{"compound": "orthorhombic ordered Au2Ge0.5Si0.5Sb2", "space_group": "Amm2, #38", "method": "LDA", "DOS within ~0.2 eV of EF [states/eV per atom]": 0.374}
{"compound": "TiTaSi2", "space_group": "Immm", "system": "+3% biaxial strain in the (010) plane", "method": "PBE", "DOS within ~0.2 eV of EF [states/eV per atom]": 0.578, "mean Fermi speed [10⁵ m/s]": 5.230, "ΔE vs. the undeformed cell [meV atom⁻¹]": 26.68, "mean in-plane normal stress in the tension-positive convention [GPa]": 8.336}